Simulation summary

r²SCAN molecular dynamics gives the recoil ejection of N from the surface of bare TiN(111), ending in Ti (single recoil event of 9.892 eV, N knocked outward at 0° to the surface normal, starting 1.14 Å below the highest atom, 6 N-Ti bonds to the substrate, 0.93 nm² supercell at 0 K) a rise in potential energy 4.73 fs into the simulation of 1.44 eV, a rise in potential energy 10.02 fs into the simulation of 2.81 eV, a rise in potential energy 14.6 fs into the simulation of 1.76 eV, a rise in potential energy 19.8 fs into the simulation of 1.43 eV, a rise in potential energy 24.27 fs into the simulation of 3.07 eV and a rise in potential energy 30.63 fs into the simulation of 5.64 eV.

r2SCAN meta-GGA gives a Zn atom (neighbours O at 1.94, 1.94 and 2.06 Å; H at 1.58 Å; nearest metal Zn at 2.87 Å; 1.58 Å from the defect) at interstitial H (charge -1; as H on metal; nearest metals Zn at 1.6 Å, In at 2.0 Å, Zn at 2.7 Å, Zn at 2.8 Å and Zn at 3.1 Å) in amorphous indium gallium zinc oxide with an atomic ratio of In:Ga:Zn = 4:2:3 (remark: not checked against measurements; a learned potential made the glass; usually not the lowest form at this charge; includes a lasting rearrangement of the glass; without the cell's charged background, about 0.2 eV higher per unit of positive charge; with the core hole its sign may differ) an initial-state chemical shift of the Zn 1s binding energy from its mean in the defect-free film of 0.38 eV and a change in the atom's initial-state Zn 1s binding energy on introducing the defect of 0.29 eV.

r2SCAN meta-GGA gives F hopping between interstitial positions in VN (space group P6̄m2) (migration through the N site with F kicking out its occupant, at the energy maximum of the 3D diffusion pathway, F adjacent to 3 V and 2 N, off-lattice host N) (remark: rough, from a coarse k-mesh) a defect relaxation volume of 12.3 Å³.

ωB97X-D3(BJ) gives the transition state of the gas-phase reaction HfCp2Cl2 + cyclo[CH2SiH2CH2SiH2] → Hf(CH2SiH2CH2SiH2Cl)Cp2Cl (singlet path; second reactant: a molecular model of a carbosilane ring of two Si; surface modeled: a low-k organosilicate) (remark: another of the model's groups binds in the highest saddle, which may lie too low) an imag. freq. (abs. value) of 89 cm⁻¹, a d(Hf–Si) of the additional bond between the reactants of 3.22 Å, a Mayer bond order (MBO) of the additional Hf–Si bond linking the reactants of 0.23, a d(Hf–H) of the additional bond between the reactants of 1.88 Å and a Mayer bond order (MBO) of the additional Hf–H bond linking the reactants of 0.41.

HISS predicts that the N–vacancy complex (N_{O}–V_{O}) in beta-Ga₂O₃ (3-fold Ga-coordinated O site (mean distance 1.91 Å) and 4-fold Ga-coordinated O site (mean distance 2.01 Å), total magnetic moment 1 μB for q = 0 and 0 μB for q = -1, metastable configuration for q = -1) (remark: one charge is never the lowest (negative U); such values missed their lab check) has a reorganisation energy λ for q = 0, starting at the q = -1 equilibrium geometry of 1.40 eV, a S (q = 0, from the q = -1 geometry) of 46, an accepting-mode phonon energy ħΩ for charge state 0, along the 0/-1 configuration coordinate of 26 meV, a reorganisation energy λ for q = -1, starting at the q = 0 equilibrium geometry of 1.27 eV, a S (q = -1, from the q = 0 geometry) of 41 and an accepting-mode phonon energy ħΩ for charge state -1, along the 0/-1 configuration coordinate of 26 meV.

rev-vdW-DF2 predicts that an adatom of fluorine on the (100)-oriented copper surface (fluorine overlayer of 10.2 atoms/nm² (6 per cell), most loosely bound atom at its most stable binding site, others left adsorbed) has a frequency ν of the softest of the three localized F modes with the host held fixed of 100 cm⁻¹, a median of the three fluorine vibration frequencies in the rigid-lattice approximation of 139 cm⁻¹ and a highest of the three vibrational frequencies of F (host atoms fixed) of 309 cm⁻¹.

LC-ωPBE-D3(BJ)/SMD//B3LYP-D4 with no outer waters gives the aqueous conversion of [Zr(C7H5O2)(OH)3(H2O)2] (distorted octahedral, singlet, ligand bound by 1 carboxyl O) to [Zr(C7H5O2)(OH)3(H2O)3] (capped octahedral, singlet, ligand bound by 1 carboxyl O) (balanced by liquid water; ligand, in any protonation state: benzoate) (remark: not checked against measurements) a standard Gibbs energy difference (products − reactants) at 25 °C of 38.8 kJ mol⁻¹.

LDA on r²SCAN+rVV10 geometries predicts that a free film of rock salt (Fm-3m) AlN (μ_H2O − E_H2O(gas) = -1.5 eV at 0 K, bulk plus surface energy terms only) (remark: the same calculation in r2SCAN+rVV10 missed its lab check; rough under about 2 nm) has a thickness below which it is more stable than the wurtzite (P63mc) phase (at that phase's density) of 0.51 nm.

HSE06-D3(BJ)//r²SCAN+rVV10 predicts that the ligand transfer F* + CCl4 → Cl* + CFCl3, which hands Cl to a top Hf atom (originally bonded to 6 F) on HfF4(100) (1.52 nm² cell) (remark: r2SCAN+rVV10 missed its lab check on barriers; a more strongly bound state lies off this path) has an effective barrier including desorption, defined as the largest rise from any state to a later state of 0.46 eV.

HSE06 ΔSCF on r²SCAN+rVV10 geometries predicts that a surface Si atom (bonded to O, Si and Ge, and to O of the adsorbate; 1.3 Å below the adsorbate-free surface's top heavy atom) beside reacted N2O (split into N2 (with no bond to the surface) and O (on Si)) on (OH + H)/Si₀.₅Ge₀.₅(100) (Si–OH and Ge–H on each dimer, alternate sides of the row) (coverage 0.82 × 10¹⁴ cm⁻²) (remark: one random arrangement of the alloy; other products may be lower) has a Si 2p3/2 core-level binding energy (CLBE, from the surface's pre-adsorption vacuum level, aligned to one measured peak) of 105.34 eV and a Si 2p3/2 chemical shift referenced to the substrate's own Si 2p3/2 line of 1.60 eV.

r²SCAN+rVV10//rev-vdW-DF2 gives the bond scission of adsorbed CH₂C(O)CHCO that gives CHC(O)CHCO* and H* on rhodium (100) (remark: the same calculation in rev-vdW-DF2 missed its lab check) an activation energy (E_a) relative to the adsorbed reactant state of 1.02 eV.

ωB97M-V/SMD//B3LYP-D4 with no outer waters predicts that aqueous [Ge(C3H2O4)2(OH)(H2O)]⁻ (octahedral, singlet, ligand bound by 4 carboxyl O; ligand, in any protonation state: malonate) has an ε_HOMO of -10.238 eV, an E(LUMO) (may correspond to a diffuse state) of 0.705 eV, a continuum solvation free energy ΔG_solv of -285.0 kJ mol⁻¹ and an electric dipole moment with respect to the center of mass of 7.55 D.

CCSD(T)//ωB97X-D3(BJ) gives the gas-phase dissociative ionization e⁻ + GaPhCl2 → GaCl2⁺ + Ph + 2 e⁻ (remark: not checked against measurements) a thermochemical threshold E_th(0 K) of 11.91 eV.

rev-vdW-DF2 predicts that HCOOH* dissociation to COOH* and H* on Ir(211) with 1.6 preadsorbed methylcyclopentadienyl groups per nm² (periodic surface cell of 1.82 square nanometres) (remark: not checked against measurements) has a ΔE_rxn (species adsorbed separately) of -1.04 eV.

harmonic transition-state theory on r²SCAN+rVV10//rev-vdW-DF2 predicts that the elementary step (CH₃)₂NNH₂* → N(CH₃)₂* + NH₂* over Mo(110) in the presence of 3.6 preadsorbed PF₃ species per nm² (periodic surface cell of 1.12 square nanometres) (remark: the same calculation in rev-vdW-DF2 missed its lab check on clean surfaces' barriers; may be too fast, as any rise to the separated fragments isn't counted) has a decadic logarithm of the forward rate coefficient in s⁻¹ at 200 °C of 8.1, a decadic logarithm of the forward rate coefficient in s⁻¹ at 300 °C of 9.1 and a decadic logarithm of the forward rate coefficient in s⁻¹ at 400 °C of 9.7.

ωB97M-V/C-PCM//B3LYP-D4 gives Si-O bond breaking by F⁻(aq) in SiO₂ modeled as a Si(OSiH₃)F₂-OSiH₃ cluster (no additional explicit waters, 1 M etchant, associative pathway) (remark: this method missed its lab check; rough, as its top isn't a saddle; with so few waters the barrier may be far off) a ΔG‡ at 25 °C (maximum rise in G from the reactants or any prior minimum) of 138.9 kJ mol⁻¹ and a log10 of the pseudo-first-order Eyring rate constant per bond in s⁻¹ at 25 °C and 1 mol/L etchant of -11.5.

r2SCAN meta-GGA predicts that Hf on Si's site next to Hf on Si's site in β-Si3N4 (space group P63/m) (charge -2) (remark: such values missed their lab check) has an initial-state N 1s BE shift vs. pristine bulk (one atom, 1.3 Å from defect center) of -2.46 eV, an initial-state Si 2p BE shift vs. pristine bulk (one atom, 2.3 Å from defect center) of -1.90 eV, an initial-state N 1s BE shift vs. pristine bulk (one atom, 2.6 Å from defect center) of -2.47 eV, an initial-state N 1s ΔBE referenced to the defect-free host (1 atom, distance to defect center 2.7 Å, algebraic minimum over 2 nonequivalent sites at that distance) of -1.93 eV, an initial-state N 1s core-level binding energy shift relative to the pristine crystal for an atom 2.7 Å from the defect center (higher value of 2 inequivalent site types at that distance) of -1.53 eV and an initial-state Si 2p BE shift vs. pristine bulk (one atom, 2.9 Å from defect center) of -1.54 eV.

optB86b-vdW on r²SCAN geometries predicts that a Cd-for-Al substitution in NiAl (space group Pm3̄m) (Δμ_i ≤ 0 and vacancy E_f ≥ 0 as the only bounds on the rich limits, no limits from other compounds) (remark: not checked against measurements) has a Cd impurity formation energy in the Ni-rich limit, referenced to bulk Cd of 0.37 eV and a Cd impurity formation energy in the Al-rich limit, referenced to bulk Cd of 1.44 eV.

rev-vdW-DF2 gives CH₂CCH₂* on Hf/N-terminated HfN(100) a ΔZPVE on adsorption of 0.02 eV, a net charge of the adsorbed species by Bader analysis of -1.18 e, a ΔΦ upon adsorption (1 adsorbate per 1.03 nm²) of 0.57 eV and a maximum harmonic vibrational wavenumber of the adsorbate of 2961 cm⁻¹.

r²SCAN+rVV10 gives the Ni_4 cluster on W(110) with a 1/2 ML (2×1) O overlayer in threefold hollows (remark: this method missed its lab check; reactions weren't searched for, so a lower one may exist) an energy of the surface-bond-breaking configuration relative to the lowest-energy intact configuration of -0.81 eV.

RPBE + harmonic transition-state theory on rescaled r²SCAN geometries and vibrations predicts that B hopping between interstitial positions in ScAl (space group Pm3̄m) (in 1 bar B₂H₆ + 1 bar H₂, dilute limit assumed, compound phases excluded) (remark: not checked against measurements; the whole cell distorts at a saddle, so it may depend much on the cell's size; beyond the dilute limit, so only a formal value) has a common logarithm of the permeability coefficient in atoms per metre per second at 400 °C of 16.2 and a common logarithm of the permeability coefficient in atoms per metre per second at 800 °C of 20.6.

GGA-PBEsol gives a Cu interstitial in Si₂N₂O (space group Cmc2₁) (at the lowest point of the migration energy curve) (remark: the supercell may bias an open shell's anisotropy; not checked against measurements) a lowest principal value of the force dipole tensor at defect charge q = 0 (positive when it dilates the crystal) of 2.5 eV, an intermediate eigenvalue of the elastic dipole tensor in charge state 0 (positive for lattice expansion) of 2.9 eV and a highest principal component of the elastic dipole tensor, P_max (charge state 0, positive for expansion of the host) of 4.3 eV.

rev-vdW-DF2 predicts that the O/Ru(101̄1) penetration TS (15.1×10¹⁴ O atoms/cm² adlayer (10 per cell), weakest-bound atom, others on the surface, between most stable sites at ≤ 2.15 Å and 2.15–4.3 Å depth) has a h_O above the clean-surface top atomic plane of -2.57 Å, a r(O–nearest Ru) of 1.87 Å, a distance from O to its nearest O neighbor in the adlayer of 4.21 Å and a Bader charge on O of -0.93 e.

r²SCAN with a full core hole predicts that an O atom (neighbours Ga at 1.88 Å (which has 4 O), Zn at 1.96 Å (4 O), In at 2.09 Å (4 O)) in amorphous indium gallium zinc oxide with an atomic ratio of In:Ga:Zn = 2:1:1 (non-defective cell, melt-quench realization 5, spectrum broadened by 1 eV, photon energies calibrated using the experimental ZnO peak) (remark: such values missed their lab check; a learned potential made the glass) has a X-ray absorption onset E_onset at the O K edge (0.25 Mb criterion) of 531.72 eV, an intensity-weighted mean energy of the O K-edge absorption (528–548 eV) of 538.37 eV, an E_peak (O K-edge XAS, peak 1 of 2) of 534.9 eV and a photon energy of O K-edge absorption peak 2 of 2 of 536.6 eV.

LAK on r²SCAN geometries predicts that an O atom (bonded to 2 In and 1 Ga at 1.83 to 2.33 Å) in amorphous indium gallium zinc oxide with an atomic ratio of In:Ga:Zn = 2:3:1 (defect-free, melt-quenched sample 4) (remark: such values missed their lab check; a learned potential made the glass) has a ¹⁷O quadrupolar coupling constant C_Q of 4.18 MHz.

RPBE//rev-vdW-DF2 gives CH3CH(CH3)NCCH3 adsorbed on Al-terminated Ni2Al3(10-11) (remark: the same calculation in rev-vdW-DF2 missed its lab check) an energy of formation from CH₄(g), NH₃(g) and H₂(g) of 4.80 eV.

RPBE//r²SCAN+rVV10 predicts that the reaction Al* + 3 F* + 2 NMe3(g) → Al vacancy + AlF3(NMe3)2(g) at a top Al atom (originally bonded to 3 F and 3 O) on fluorinated α-Al₂O₃(0001), θ(F) = 10.2 nm⁻² (1.37 nm² cell of a rebuilt version of the surface) (remark: not checked against measurements; the surface has many rebuilt forms, and lower ones may exist) has an energy change of the overall reaction per etched atom of 0.89 eV.

r²SCAN+rVV10 predicts that the reaction Si-O + CH3OH → Si-OCH3 + H-O of one molecule with one Si-O bond in a-SiO₂ (1 OH per 6 Si, Si₃₆O₇₅H₆ supercell) (one scissile bond of 1.63 Å selected for a low-lying transition state, with 4 O around the target Si and 2 Si around the leaving O, whose other bond is at 138° to it) (remark: the glass is a bond-switching model) has a computed HOMO–LUMO gap at Γ of the initial molecule-free cell of 6.21 eV, a computed Γ-point electronic gap of the cell in the initial state (molecule in place, not yet reacted) of 5.25 eV, a computed zone-center band gap of the transition-state supercell of 5.95 eV and a computed cell bandgap at the Γ point after the reaction of 5.69 eV.

r2SCAN meta-GGA gives the Be–O complex (Be_{Ga}–O_{N}) in α-GaN (minimum-energy configuration at every charge state) (remark: not checked against measurements) a V_rel (q = 0) of -6.1 Å³, a dE_f/dε for biaxial strain in the (001) plane, tension positive, q = 0 of 169 meV/% and a strain coefficient of the formation energy for uniaxial stress along [100], tension positive, charge state q = 0 of 57 meV/%.

r2SCAN meta-GGA gives an O atom (bonded to 1 In and 2 Ga; 2.73 Å from the defect) at an O vacancy (charge +2; the missing O was bonded to 3 Ga; nearest metals Ga at 2.2 Å, Ga at 2.6 Å, Ga at 2.6 Å, Ga at 3.1 Å and Ga at 3.2 Å) in amorphous In-Ga oxide (In:Ga = 1:2) (remark: such values missed their lab check; a learned potential made the glass; includes a lasting rearrangement of the glass) a ¹⁷O quadrupolar coupling constant C_Q of 4.06 MHz and a η_Q of 0.29.

r²SCAN+rVV10 gives a shorted capacitor of wurtzite GaN (0001) between LaO-ended LaNiO3(001) electrodes (8 cation planes thick, cubic perovskite LaNiO3 strained to fit the film, single domain, at the interface that the polarization points away from) (remark: not checked against measurements; an electrode reconstructed; an interface reacted) an areal density of N-N bonds of 2.3 per nm², a shortest length of N-N bonds of 1.49 Å and a mean length of N-N bonds of 1.49 Å.

r²SCAN+rVV10 predicts that the reaction O-Si(NCO)3* + H2O → O-Si(NCO)2(OH)* + HNCO (co-reactant's ligand exchange; following O-H* + Si(NCO)4 → O-Si(NCO)3* + HNCO; the grafted Si is bonded to one O of the surface) on low-cristobalite SiO₂(101) carrying 4.9 single (Q³) SiOH groups per 100 Å² (computational cell spanning 1.63 nm^2) (remark: this method missed its lab check on barriers) has an intrinsic activation energy (adsorbed state to transition state) of 0.97 eV, an energy of the activated complex with the isolated reactants taken as zero of 0.21 eV and a reverse activation barrier E_a,r with respect to the adsorbed products of 1.01 eV.